Calculated properties

[PBEsol on r2SCAN geometries] MoC (P6̄m2), Geᵢ diffusion (remark: not checked against measurements): migration barrier within the (001) plane = 1.73 eV, upper bound on the 3D migration barrier = 5.04 eV, solution energy at the highest saddle point, relative to bulk Ge = 8.46 eV, true interstitial energy above the ground-state configuration on a host lattice site = 1.01 eV, Em for the direct interstitial mechanism, solute never residing on a host site = 3.99 eV
[optB86b-vdW on r2SCAN geometries] Nb₂N (P3̄1m), Snᵢ diffusion (remark: not checked against measurements; a lower, disordered structure isn't counted): migration barrier within the (001) plane = 0.63 eV, barrier to long-range 3D migration = 1.96 eV, solution energy at the highest saddle point, relative to bulk Sn = 8.88 eV, true interstitial energy above the ground-state configuration on a host lattice site = 0.16 eV, Em for the direct interstitial mechanism, solute never residing on a host site = 0.47 eV